{"formula": "Ag at the Ru/TiN coincidence phase boundary, (0001) plane of Ru against the Ti-terminated (111) plane of TiN", "case": "one solute atom per 1.01 nm², matched at 16:13 surface cells, rotated by 13.9°, TiN strained by 0.3% and 0.3%", "xc": "DFT-r2SCAN", "remark": "not checked against measurements; an idealized interface, with no sites tried inside the TiN; the conductor would break within itself first", "solute free-surface segregation energy, Ru fracture surface vs bulk Ru substitutional site (negative if favourable) [eV]": -1.93}
{"formula": "Si–N bond cleavage in the silicon nitride cluster model Si(NH2)2(OH)-NH2 by F⁻ with NH4⁺ in aqueous solution", "case": "3 further explicit waters, etchant at 1 mol/L, its parts already together, associative path", "xc": "ωB97M-V/SMD//B3LYP-D4", "remark": "this method missed its lab check; ωB97M-V's Si-N barriers are far below those from measured etch rates", "gas-phase electronic energy component of the Gibbs free energy of activation at 25 °C [kJ/mol]": -40.1, "implicit solvation contribution to the free energy barrier at 25 °C [kJ/mol]": 21.3, "ZPE correction to the activation free energy at 25 °C [kJ/mol]": 5.6, "ΔH‡_thermal (25 °C, excl. ZPE) [kJ/mol]": 4.5, "entropy correction (-TΔS) to the Gibbs activation energy at 25 °C [kJ/mol]": 38.8}
{"formula": "InGaZnO4 (amorphous, low density, 4.75 g/cm³)", "case": "O vacancy holding one H (charge 0; as H on metal; the missing O was bonded to 1 Ga and 2 Zn; nearest metals Ga at 1.7 Å, Zn at 2.8 Å, Zn at 2.8 Å, In at 3.0 Å and In at 3.6 Å)", "xc": "HSE06 on r2SCAN geometries", "remark": "not checked against measurements; a learned potential made the glass; this form is never the stable one in HSE06", "standard deviation of the full EPR spectrum due to In, Ga and H hyperfine splittings [mT]": 722.1, "square root of the second central moment of the full EPR spectrum due to In, Ga and H hyperfine interactions without the nucleus contributing most [mT]": 3.7, "participation ratio (PR) of the spin density as a fraction of a roughly 170-atom cell": 0.016}
{"formula": "cubic molybdenum", "sg": "Im-3m", "case": "Si-F complex (substitutional Si and off-center substitutional F on two Mo sites), 108-site supercell, 4.64 Å apart, on lattice sites 4.46 Å apart, sharing 1 host neighbour, F beside 5 Mo", "xc": "RPBE on rescaled r2SCAN geometries", "remark": "the same calculation in r2SCAN missed its lab check on indium's pairs in Cu and Ag; may include binding to the vacancy beside F; may not be converged with the k-mesh", "binding energy of the complex (positive if association is favoured) [eV]": -0.043}
{"formula": "aminated monoclinic HfO2(001), with 3.8 bridging NH2 and 3.8 bridging OH per nm²", "case": "surface Hf atom (bonded to 5 O and N, and to F of the adsorbate; 1.1 Å below the adsorbate-free surface's top heavy atom; Hf-O 2.02 to 2.31 Å, Hf-N 2.23 Å, Hf-adsorbate F 2.01 Å) beside reacted ClF3 (split into ClF (with no bond to the surface) and 2 × F (on Hf)), coverage 0.95 per nm²", "xc": "HSE06 ΔSCF on r2SCAN+rVV10 geometries", "remark": "its lab check passed, but had no case like this; the surface is metastable, as it has a lower form; other products may be lower; less sure for a transition metal in a compound", "ΔEB(Hf 4f7/2) relative to the substrate line [eV]": -0.12}
{"formula": "amorphous In-Ga-Zn oxide (In:Ga:Zn = 3:2:1)", "case": "In atom (bonded to 6 O; 2.62 Å from the defect) at interstitial H (charge -1; as H on metal; nearest metals In at 1.8 Å, Ga at 1.9 Å, Ga at 2.3 Å, In at 2.6 Å and Ga at 3.7 Å)", "xc": "DFT-r2SCAN", "remark": "such values missed their lab check, which had only other elements; a learned potential made the glass; usually not the lowest form at this charge; includes a lasting rearrangement of the glass", "¹¹⁵In nuclear quadrupole coupling constant (C_Q) [MHz]": -78, "asymmetry parameter η of the electric field gradient tensor": 0.36}
{"formula": "amorphous InGaZnO_x (In/Ga/Zn molar ratio 2/1/1)", "case": "O atom (bonded to 2 In and 1 Zn; 3.94 Å from the defect) at an O vacancy (charge +2; the missing O was bonded to 2 In and 1 Ga; nearest metals In at 2.0 Å, In at 2.3 Å, Ga at 2.5 Å, In at 3.1 Å and In at 3.4 Å)", "xc": "DFT-r2SCAN", "remark": "such values missed their lab check; a learned potential made the glass; includes a lasting rearrangement of the glass", "electric quadrupole coupling constant C_Q of the O-17 nucleus [MHz]": 4.16, "asymmetry parameter η of the electric field gradient tensor": 0.50}
{"formula": "clean (110)-oriented AlSb surface", "case": "reaction SiH4(g) → SiH3* + H* (dissociative adsorption; SiH3 goes to the Sb atom and H to the Al atom) at two bonded surface atoms (bare Al and bare Sb), 1.61 nm² cell", "xc": "rev-vdW-DF2//r2SCAN+rVV10", "remark": "not checked against measurements", "adsorption energy before reaction (negative if bound) [eV]": -0.34, "reaction energy ΔE, separated reactants → product [eV]": -0.51}